Calculated properties

Formula, Symmetry, System, Functional, Result
Mg1 Pt1 Sc1, -, "(001) film, ~8 Å thick, indexed on the ordered crystal's axes", r2SCAN meta-GGA, electron work function 3.4 eV
Ac1 N4 P1 Zn2, #121, -, r²SCAN+D3(BJ)-ATM, calculated widest gap in the density of states around EF 1.884 eV; calculated gap between the highest occupied and lowest unoccupied levels 1.884 eV